crystal  space group  system  method  remark  result  experimental value
orthorhombic HfMoGe  #62  (100) face, 13.9 Å thick  HSE12s  -  computed band gap 0.00 eV  -
NiAs-type AlP  -  Sn on the Al site (SnAl), 1 of 36 replaced  DFT-r2SCAN  -  lattice constant a 3.602 Å; lattice constant c 5.749 Å; mean distance from the doped site to its 6 nearest neighbours 2.623 Å; change in volume per atom 1.012 %  -
monoclinic Ca3Ag8Ga  #8  neutral Ag vacancy (VAg) (site 2 of 4), pure-element reservoirs, 36-atom supercell  OFR2  doubtful: it includes the strain energy of another functional's geometry  defect formation energy 1.02 eV  -
MgTiF6  R-3  Au substituting for Mg, 1 in 4  LDA+U  -  net spin moment of the cell 1 μB; largest spin moment on one atom 0.636 μB  -
tetragonal VWSi4  #123  Ga on the Si site (Ga_Si) (next to 5 Si, 1 V and 4 W), 1 of 16 replaced  DFT-PBEsol  -  substitution energy 0.97 eV  -
orthorhombic LaIrAl2  #63  (001) face, 7.3 Å thick  vdW-DF-C09  -  work function 3.58 eV  -
L12 UIr3  -  (111) face, 11.6 Å thick  DFT-HSE06  -  computed band gap 0.00 eV  bulk UIr3 (AuCu3 type, Pm-3m): band gap 0 eV (a metal, no gap)
Ag5F6  C2/m  (010) surface, 14.6 Å film  HISS  -  work function 6.76 eV  -
SrNi2TeO6  R3  neutral Cu interstitial, 40-atom cell, from the pure elements  DFT-r2SCAN  -  defect formation energy 2.36 eV  -
Pd3NiSb8  R-3  neutral Sb-on-Pd antisite, 24-atom cell  DFT-r2SCAN  -  density of states within about 0.4 eV of the Fermi level 0.370 states/eV per atom  -
rhombohedral HgBiAs  #160  -  DFT-PBEsol  -  computed band gap 0.00 eV  -
tetragonal Rh2ZnIn5  #84  (001) face, 3.6 Å thick  DFT-r2SCAN  -  mean distance to the nearest neighbour 2.650 Å; distance between the film's outermost nuclei 3.259 Å; shortest distance between two atoms 2.613 Å  -
double perovskite MgLa2GeO6  -  neutral La vacancy (VLa), 30-atom supercell  DFT-PBEsol  -  computed widest gap near the Fermi level 4.080 eV; computed gap between filled and empty levels 0.000 eV  -
Cu8Si  I4/mmm  -  PET-OMat-S (machine-learned potential)  -  lowest optical phonon at the zone centre (negative if imaginary) 130.2 cm⁻¹  -
orthorhombic MgCu2SiSe4  #31  -  DFT-HSE06  -  computed widest gap near the Fermi level 2.116 eV; computed gap between filled and empty levels 2.116 eV  -
MgSc2Se4 spinel  -  neutral Mg interstitial (Mg_i), pure-element reservoirs, 28-atom supercell  rSCAN  doubtful: it includes the strain energy of another functional's geometry  defect formation energy 0.95 eV  -
TiNbC2  P4/mmm  -  DFT-PBEsol  -  density of states within about 0.2 eV of the Fermi level 0.319 states/eV per atom; mean Fermi velocity 6.423 10⁵ m/s  -
BaRuO4F  C2/m  N substituting for O (site 3 of 3), 1 in 16  DFT-PBEsol  -  lattice constant a 10.46 Å; lattice constant b 8.273 Å; lattice constant c 7.400 Å; mean distance from the doped site to its nearest neighbour 1.661 Å; change in volume per atom -0.110 %  -
tetragonal Zr2Co2Al  #127  neutral interstitial O atom (O_i), 30-atom supercell  DFT-PBEsol  -  density of states within about 0.4 eV of the Fermi level 0.838 states/eV per atom  -
trigonal CrV2MoN4  #156  (11-20) face, 4.1 Å thick  DFT-HSE06  doubtful: it includes the strain energy of another functional's geometry  surface energy 2.91 J/m²  -
VMoO5  Cm  (010) surface, 3.7 Å film  BLYP  -  electron affinity 4.88 eV  -
monoclinic SrWO4  #15  Re on the W site (ReW), 1 of 4 replaced  DFT-HSE06  -  lattice constant a 5.449 Å; lattice constant c 12.01 Å; mean distance from the doped site to its 4 nearest neighbours 1.776 Å; change in volume per atom 0.184 %  -
Sr3Bi2  P-3m1  -  DFT-HSE06  -  computed widest gap near the Fermi level 0.642 eV; computed gap between filled and empty levels 0.642 eV  -
Ba2V2O7  C2/m  (110) surface, 6.2 Å film  PET-OMAD-S (machine-learned potential)  doubtful: the cells may differ in a second way, such as a distortion that only some of them made, so their differences needn't come from the stated change  surface energy 0.46 J/m²  -